## nordenskiöldine (CaB2SnO6), H_i⁰ center, 40-site supercell
DFT (r2SCAN) results
net spin magnetisation per cell: 1 Bohr magnetons